Calculated properties

According to TPSS, Na substituting for Hf in HfSiO4 [I41/amd] (16.7% Na) (remark: doubtful: the moment doesn't fit the electron count, so bands are partly filled on this k-mesh) has a net spin moment of the cell of 2.807 μB and a largest spin moment on one atom of 0.404 μB.
According to GGA-PBEsol, a platinum atom occupying an indium lattice site (Pt_In) (site 2 of 2) in RbScIn2Cl6 [R3, No. 146] (1/6 substitution) has a net spin moment of the cell of 1 μB and a largest spin moment on one atom of 0.553 μB.
According to HISS, a neutral missing zirconium atom (V_Zr) (site 1 of 2) in Zr3Cr2N5 [C2/m, No. 12] (calculated in a cell of 30 atoms) has a net spin moment of the cell of 13.01 μB and a largest spin moment on one atom of 2.584 μB.
At the GGA-PBEsol level, a niobium atom occupying a chromium lattice site (Nb_Cr) (site 2 of 2) in ScAgCr2O8 [I-4m2, No. 119] (1/6 substitution) shows a net spin moment of the cell of 0.999 μB and a largest spin moment on one atom of 0.249 μB.
At the LDA level, a neutral Zn vacancy (site 1 of 2) in MgZnO2 [C222] (24-atom cell) shows a net spin moment of the cell of 2 μB and a largest spin moment on one atom of 0.496 μB.
At the GGA-PBEsol level, a lutetium atom occupying a niobium lattice site (Lu_Nb) in Ba3SrNb2O9 [P-3m1, No. 164] (1/4 substitution) shows a net spin moment of the cell of 1.982 μB and a largest spin moment on one atom of 0.470 μB.
At the GGA-PBEsol level, a gallium atom occupying a platinum lattice site (Ga_Pt) (next to 4 Au and 8 Pt) in CrPt6Au [P4/mmm, No. 123] (1/24 substitution) (remark: doubtful) shows a net spin moment of the cell of 7.856 μB.
According to r2SCAN+rVV10, Mn substituting for Nb in Nb3Rh [Pm-3n] (1 in 24) (remark: doubtful) has a net spin moment of the cell of 2.787 μB.
According to r²SCAN, a nitrogen atom occupying an oxygen lattice site (N_O) (site 1 of 3) in Ba3WO6 [P21/c, No. 14] (8.33% N doping) has a net spin moment of the cell of 1 μB and a largest spin moment on one atom of 0.668 μB.
At the r2SCAN+rVV10 level, Ga substituting for Al (13-fold site) in Mn3Al9Si [P63/mmc] (1 in 18) (remark: doubtful: the moment doesn't fit the electron count, so bands are partly filled on this k-mesh) shows a net spin moment of the cell of 10.44 μB and a largest spin moment on one atom of 2.009 μB.
At the r2SCAN+rVV10 level, a lithium atom occupying a vanadium lattice site (Li_V) in zircon-type ScVO4 (1/8 substitution) shows a net spin moment of the cell of 4 μB and a largest spin moment on one atom of 0.799 μB.
At the MGGAC level, a molybdenum atom occupying a strontium lattice site (Mo_Sr) in infinite-layer SrCuO2 (1/8 substitution) (remark: doubtful) shows a net spin moment of the cell of 2.041 μB.
According to GGA-PBEsol, N substituting for O (site 1 of 2) in LiBC2O4F2 [Cmcm] (1 in 16) has a net spin moment of the cell of 1 μB and a largest spin moment on one atom of 0.417 μB.
According to GGA-PBEsol, a neutral missing strontium atom (V_Sr) in Sr2ScSbO6 [I4/m, No. 87] (calculated in a cell of 30 atoms) (remark: doubtful: the moment doesn't fit the electron count, so bands are partly filled on this k-mesh) has a net spin moment of the cell of 0.998 μB and a largest spin moment on one atom of 0.092 μB.
According to GGA-PBEsol, a rhodium atom occupying a cobalt lattice site (Rh_Co) in L12 CoPt3 (1/8 substitution) (remark: doubtful) has a net spin moment of the cell of 20.07 μB.
At the GGA-PBEsol level, a copper atom occupying a cadmium lattice site (Cu_Cd) in CdInGaO4 [Cm, No. 8] (1/4 substitution) shows a net spin moment of the cell of 1.062 μB and a largest spin moment on one atom of 0.622 μB.